First-principles data

crystal; system; method; instantaneous restoring force experienced by Mo at time 188.15 fs [eV/Å]; instantaneous restoring force experienced by Mo at time 261.13 fs [eV/Å]
N/Mo(100) at a coverage of 5.1 atoms/nm²; recoil ejection of Mo from the surface, Mo launched straight out along the surface normal, E_recoil = 7.589 eV, 9×Mo-Mo + 2×Mo-N bonds, 0.44 Å under the highest atom, A = 0.79 nm², T = 0 K, one run; r2SCAN molecular dynamics; 0.45; 0.25